crystal	method	remark	electronic contribution to the reaction energy [eV]	free energy of reaction, ΔGr, at 200 °C and a partial pressure of 1 bar for each gas [eV]	free energy of reaction, ΔGr, at 300 °C and a partial pressure of 1 bar for each gas [eV]	free energy of reaction, ΔGr, at 400 °C and a partial pressure of 1 bar for each gas [eV]
reaction TaF5(g) + 5 [Al(CH3)2Cl]2(g) → Ta(s) + 5 Al(CH3)2F(g) + 5 Al(CH3)Cl2(g) + 5 CH3(g)	rev-vdW-DF2	this method missed its lab check, putting depositions too far uphill	14.44	6.46	4.97	3.50